[r2SCAN meta-GGA] Hf4InC2Sb(11-20) surface (space group No. 187), 6.7 Å slab: DOS within ~0.2 eV of EF = 0.497 states/eV per atom
[r2SCAN+D3(BJ)-ATM] MgSc5Se6(010) surface (space group No. 12), 11.5 Å slab: DOS within ~0.2 eV of EF = 0.565 states/eV per atom
[DFT (PBEsol)] VW5Mo6(001) surface (space group No. 71), 13.3 Å slab: DOS within ~0.2 eV of EF = 0.654 states/eV per atom
[r2SCAN meta-GGA] Mg6AgAl (space group No. 139): DOS within ~0.2 eV of EF = 0.328 states/eV per atom
[r2SCAN meta-GGA] MgAg3Ga3, (10-11) slab, thickness t ≈ 13 Å (ordered-cell indices) (remark: doubtful): DOS within ~0.2 eV of EF = 0.264 states/eV per atom
[HSE06 hybrid DFT] La3Pd3Ge(010) surface (space group No. 44), 10.8 Å slab: DOS within ~0.2 eV of EF = 0.504 states/eV per atom
[MS1] Sc4CNO2(100) surface (space group No. 139), 9.0 Å slab: DOS within ~0.2 eV of EF = 0.162 states/eV per atom
[DFT (PBEsol)] Np2Ni2In (space group P4/mbm) (remark: not the ground state): DOS within ~0.2 eV of EF = 3.123 states/eV per atom, DOS spin polarization near EF = 77.35 %, highest spin magnetic moment among all atomic sites = 3.145 μB
[r2SCAN meta-GGA] CaPdZn2Ge (space group Imm2): DOS within ~0.2 eV of EF = 0.454 states/eV per atom
[DFT (PBEsol)] YSc2Pd4Zn (space group R-3m), (11-20) surface, 9.1 Å film: DOS within ~0.2 eV of EF = 0.633 states/eV per atom
[HSEsol] BaYBi (space group I4/mmm), (001) surface, 9.1 Å film: DOS within ~0.2 eV of EF = 1.166 states/eV per atom
[DFT (PBEsol)] Mg2YPd(001) surface (space group No. 63), 12.4 Å slab: DOS within ~0.2 eV of EF = 0.504 states/eV per atom
[DFT-LDA] ScCu4P2(11-20) surface (space group No. 166), 3.9 Å slab: DOS within ~0.2 eV of EF = 0.494 states/eV per atom
[WC] Ag2AuIn (space group No. 156) (remark: doubtful): DOS within ~0.2 eV of EF = 0.258 states/eV per atom, average vF = 11.42 10⁵ m/s
[rev-vdW-DF2] LaPd4Sn2(001) surface (space group No. 136), 4.2 Å slab: DOS within ~0.2 eV of EF = 1.045 states/eV per atom
[MGGAC] Cu3Al (space group P63/mmc), (10-10) surface, 8.9 Å film: DOS within ~0.2 eV of EF = 0.280 states/eV per atom
[rev-vdW-DF2] TiPdAu2 (space group Pmmn), (001) surface, 9.9 Å film: DOS within ~0.2 eV of EF = 0.872 states/eV per atom
[HSE12s] YIrSi3 (space group No. 107): DOS within ~0.2 eV of EF = 0.225 states/eV per atom
[TASK] TiTaPtAl3(010) surface (space group No. 38), 11.6 Å slab: DOS within ~0.2 eV of EF = 0.460 states/eV per atom
[BEEF-vdW] ZrPo(10-10) surface (space group No. 194), 13.0 Å slab: DOS within ~0.2 eV of EF = 0.538 states/eV per atom
[WC] Rh3Sn (space group Pm-3m), (111) surface, 4.5 Å film: DOS within ~0.2 eV of EF = 1.338 states/eV per atom
[r2SCAN meta-GGA] YAuCuSi2(100) surface (space group No. 119), 12.1 Å slab (remark: doubtful): DOS within ~0.2 eV of EF = 0.311 states/eV per atom
[r2SCAN meta-GGA] PdAl2(110) surface (space group No. 225), 14.6 Å slab: DOS within ~0.2 eV of EF = 0.379 states/eV per atom
[HSE06 hybrid DFT] Ca3Zn2Si4(001) surface (space group No. 12), 16.2 Å slab: DOS within ~0.2 eV of EF = 0.321 states/eV per atom